Computed values

SnTiBa$_{2}$Se$_{6}$ (Fm$\bar{3}$m) was studied in HSE, where its bulk modulus equals 56 GPa. SbN$_{9}$ (R$\bar{3}$) (under an applied pressure of 4 GPa) was studied in ωB97X, where its calculated band gap equals 7.55 eV.